{"compound": "ordered Ta0.5Nb0.5BiO5", "space_group": "Amm2", "method": "DFT (PBEsol)", "formation energy per atom [eV atom⁻¹]": -1.60}
{"compound": "Sc3HfZr2Ni6", "space_group": "C2/m", "system": "(001) biaxial strain, ε = -1%", "method": "HISS", "calculated bandgap energy [eV]": 0.00}
{"compound": "TaPd5", "space_group": "Cmmm", "system": "(010) biaxial strain, ε_∥ = +2.4%, ε_⊥ = 0", "method": "hybrid DFT (HSE06)", "density of states within about 0.2 eV of the Fermi energy [states/eV per atom]": 0.365, "E_strain [meV/atom]": 21.61, "average in-plane normal stress (+ tensile, − compressive) [GPa]": 8.896}
{"compound": "Pb3CdSe4", "space_group": "C2/m", "method": "DFT-LDA", "calculated bandgap energy [eV]": 0.49}